First-principles data

* diffusion of the interstitial F along the (211) twin boundary in θ-CuAl2: PBEsol (remark: not checked against measurements) defect segregation energy with respect to bulk CuAl$_{2}$ (negative = bound) -0.42 eV
* sapphire (aluminium oxide), carbon–vacancy defect pair ($\mathrm{C_{O}}$–$\mathrm{V_{O}}$), total magnetic moment 1 μB for q = +1 and 0 μB for q = 0, metastable configuration at q = +1: HSE06 configuration-coordinate difference ΔQ between the q = +1 and q = 0 equilibrium geometries 1.49 amu^½ Å, max. atomic displacement, +1/0 0.14 angstrom
* amorphous ternary oxide containing indium and gallium in a mole ratio of 3 to 1, O atom (bonded to 3 In and 1 Ga at 1.98 to 2.28 Å), undefected host, quenched structure no. 5: LAK on r2SCAN geometries (remark: such values missed their lab check; a learned potential made the glass; the sign means little, as η is near 1) ¹⁷O QCC (C_Q) -1.46 MHz
* 2 added H at a regular Ge-Ge bond near the nitridated GeO$_{2}$/Ge(001) interface, 1.1 Å deep in Ge, measured from interface 2: HSE06 (remark: one site in one model; one charge is only metastable; this method missed its lab check) ε(+1/0) − E$_{VBM}$, Ge -0.27 eV
* bulk layered hexagonal (P63/mmc) GaN: r2SCAN+rVV10 (remark: not checked against measurements) volume per cation 22.32 Å³, E − E$_{bulk}$(wurtzite, P63mc) 491.3 meV per cation
* substitutional Cu on the Al site at the Σ5(210)[001] symmetric tilt grain boundary of CsCl-type RuAl, solute coverage of 2.51 nm⁻²: r2SCAN + Landauer transport (remark: this method missed its lab check on pure metals' clean boundaries; may not be converged) solute contribution to the specific grain boundary resistance -0.090 fΩ m², resistance–area product (RA) 1.72 fΩ m², R̄ 69.7 %, Landauer G/A 0.4053 ×10¹⁵ S/m²
* cubic yttrium(III) oxide, iron replacing yttrium ($\mathrm{Fe_{Y}}$), charge -2, spin 3/2, on the Y site with 6 O at a mean 2.28 Å, about C1 symmetry, nucleus: Fe with 3 O at 1.96 to 2.14 Å, part of the defect and with the most spin: DD-PBE0 on HSE06 geometries spin-up minus spin-down electron count in the atom's Voronoi cell 3.240 electrons
* wurtzite ZnO co-doped with Na (25% of cation sites) and In (25% of cation sites), fully relaxed, single Zn$_{24}$Na$_{12}$In$_{12}$O$_{48}$ SQS: r2SCAN+rVV10 (remark: this method missed its lab check) in-plane optical dielectric constant (perpendicular to c) 4.36, extraordinary component of the high-frequency dielectric tensor, E ∥ c 4.45